First-principles data

DFT-PBEsol gives Sn in fcc Rh at the Σ = 11 symmetric tilt boundary, GB plane (113), rotation axis [11̄0] (Γ = 1/0.84 atoms/nm²) (remark: the same calculation in r2SCAN missed its lab check) an E_seg at the most favorable segregation site, relative to a substitutional site in bulk Rh (negative if bound) of -0.32 eV.